Calculations on Si3Ge2Sn (P3m1) (+1% biaxial strain in the (0001) plane, other dimensions held) with PET-MAD-S 1.6 (machine-learned potential) (remark: without LO-TO splitting) yield a top optical phonon of 463 cm⁻¹.
With SevenNet-0 (machine-learned potential), we obtain for MgCdHF3 (Cmcm) (remark: without LO-TO splitting) a top optical phonon of 1517 cm⁻¹.